First-principles data

compound & case & method & remark & result \\
\hline
α-quartz SiO2(10-10) with 7.6 vicinal silanols per nm² & etch step (*O)3Si(OH) + HF(g) → (*O)2SiF(OH) + *OH (HF breaking the Si-O back bond, with a neighbouring group of the surface as the proton's relay), 1.31 nm² cell & HSE06-D3(BJ)//r2SCAN+rVV10 with a CCSD(T) cluster correction & not checked against measurements & adsorption energy before reaction (negative if bound) -0.60 eV; reaction energy (from the separated reactants to the product) -0.07 eV \\
Ge(100)-(2×1), with one H on each dimer atom & reaction Ge-H* + GaMe3 → Ge-GaMe2* + CH4 (ligand exchange on a hydrogen-ended surface), 1.28 nm² cell & HSE06-D3(BJ)//r2SCAN+rVV10 & not checked against measurements & adsorption energy before reaction (negative if bound) -0.64 eV; reaction energy (from the separated reactants to the separated products) -1.27 eV; reaction energy (from the separated reactants to the adsorbed products, before desorption) -1.43 eV; desorption energy of the gaseous product 0.16 eV \\